Ti on Si's site next to a vacancy of N in β-Si3N4 (P63/m) (charge 0, spin 1/2, on the N site with 3 Si at a mean 1.73 Å, about Cs symmetry, nucleus: Ti with 4 N at 1.91 to 2.75 Å, part of the defect and with the most spin) was studied in HSE06 (remark: transition-metal guests' couplings missed their lab check; much of the isotropic part may be the PAW potential's error; the orbital term is left out, and may be large), where its principal titanium-47 hyperfine parameter closest to zero equals 0.80 MHz, its intermediate-magnitude principal value of the ⁴⁷Ti hyperfine tensor equals 20.1 MHz, its largest-magnitude principal value of the ⁴⁷Ti hyperfine tensor equals 37.4 MHz and its core-polarization (CP) term of the ⁴⁷Ti contact hyperfine interaction equals 35.2 MHz. Within HSE06, a F-on-O substitution in rutile TiO2 (P42/mnm, no. 136) (charge 0, spin 1/2, about Cs symmetry, nucleus: Ti with 6 O at 1.92 to 2.00 Å, 3.5 Å from the atom with the most spin) (remark: hardly checked against measurements for such a metal; much of the isotropic part may be the PAW potential's error; the orbital term is left out, and may be large) is found to have a principal titanium-47 hyperfine parameter closest to zero of -2.94 MHz, an intermediate-magnitude principal value of the ⁴⁷Ti hyperfine tensor of -3.18 MHz, a largest-magnitude principal value of the ⁴⁷Ti hyperfine tensor of -4.63 MHz and a core-polarization (CP) term of the ⁴⁷Ti contact hyperfine interaction of 1.27 MHz. The Ti interstitial in monoclinic HfO2 (P21/c, no. 14) (charge -1, spin 1/2, about C1 symmetry, nucleus: Ti with 6 O at 2.05 to 2.64 Å and 3 Hf at 2.51 to 2.79 Å, part of the defect and with the most spin) was studied in HSE06 (remark: transition-metal guests' couplings missed their lab check; much of the isotropic part may be the PAW potential's error; the orbital term is left out, and may be large), where its principal titanium-47 hyperfine parameter closest to zero equals -1.12 MHz, its intermediate-magnitude principal value of the ⁴⁷Ti hyperfine tensor equals -10.5 MHz, its largest-magnitude principal value of the ⁴⁷Ti hyperfine tensor equals -37.5 MHz and its core-polarization (CP) term of the ⁴⁷Ti contact hyperfine interaction equals 20.9 MHz.